DFT results

At the r²SCAN level, N diffusion along the coincidence interface of Ir(111) with Ti-terminated TiN(111) (matched at 16:13 surface cells, rotated by 13.9°, TiN strained by 0.8% and 0.8%) (remark: this method missed its lab check; an idealized interface) shows a Q ∥ [-101] (incl. any defect formation) of 1.96 eV, a Q ∥ [1-21] (incl. any defect formation) of 1.96 eV, a change in diffusion activation energy from bulk to boundary (direction of lowest activation energy) of -0.30 eV and a Qgb,min − Q_bulk + E_seg of -2.88 eV.